Computed values

wurtzite SiC
functional: r2SCAN meta-GGA
formation energy: -0.36 eV/atom
expt.: SiC (3C, F-43m): formation enthalpy -62.7 kJ/mol (298 K)

AlBNP (P-6m2), neutral B-on-P antisite, 48-atom cell
functional: RPBE
net spin moment of the cell: 0.004 μB
largest spin moment on one atom: 0.001 μB

Sc₂OSSe (No. 186), (112̄0) facet, 5.3 Å film
functional: DFT (PBEsol)
mean distance to the nearest neighbour: 2.238 Å
distance between the film's outermost nuclei: 4.445 Å
shortest distance between two atoms: 1.852 Å

zinc-blende AlSb
functional: DFT-LDA
longitudinal speed of sound in a polycrystal: 4.760 km/s
transverse speed of sound in a polycrystal: 2.671 km/s
elastic Debye temperature: 288.7 K
expt.: longitudinal speed of sound 4.91 km/s, transverse speed of sound 2.84 km/s, Debye temperature 292 K (zincblende, 300 K)

Ti2AlC MAX phase (P63/mmc), Si substituting for Al, 1 in 8
functional: DFT (PBEsol)
density of states within about 0.4 eV of the Fermi level: 0.391 states/eV per atom

CdAl₂O₄ (No. 63)
functional: DFT (PBEsol)
density: 5.739 g/cm³
mean distance to the nearest neighbour: 1.954 Å
lattice constant a: 2.884 Å
lattice constant b: 9.511 Å
lattice constant c: 9.722 Å
mean distance from Cd to its 6 nearest neighbours: 2.317 Å

TiW (No. 11), (001) facet, 10.3 Å film
functional: r2SCAN meta-GGA
density of states within about 0.2 eV of the Fermi level: 1.300 states/eV per atom

rock-salt BaO (Fm-3m), neutral O vacancy, 32-atom cell
functional: DFT (PBE)
remark: doubtful: the moment doesn't fit the electron count, so bands are partly filled on this k-mesh
net spin moment of the cell: 1.704 μB
largest spin moment on one atom: 0.026 μB

thortveitite-type Mn₂P₂O₇ (No. 12)
functional: WC
remark: not the ground state
largest spin moment on one atom: 4.593 μB

Hf₂Ta₃CN₄ (No. 8)
functional: DFT (PBE)
volume: 11.4 Å³/atom

Zn₃SeS₂ (No. 44)
functional: BLYP
volume: 22.8 Å³/atom

rhombohedral WS₂, nanosheet, 4 layers
functional: rev-vdW-DF2
remark: doubtful
electron affinity: 4.08 eV